monoclinic HfO2, W_Hf–V_Hf, μ_tot(q = 0) = 0 μB, μ_tot(q = -1) = 1 μB by r²SCAN (remark: one charge is never the lowest (negative U); this method missed its lab check) => acceptor ionization energy (−/0) 0.59 eV, transition level ε(−/0) measured down from the CBM 4.00 eV
alpha-quartz SiO2 (P3221), Ga_Si–Sn_Si, most favourable atomic arrangement for each defect charge by DD-r²SCAN (remark: the pair may not be bound; not checked against measurements) => acceptor ionization energy (−/0) 3.41 eV, pressure coefficient of the (0/-1) charge transition level with respect to the valence band edge 25 meV/GPa, shift per unit pressure of the (0/-1) trap depth measured from the conduction band edge, EC − ET 104 meV/GPa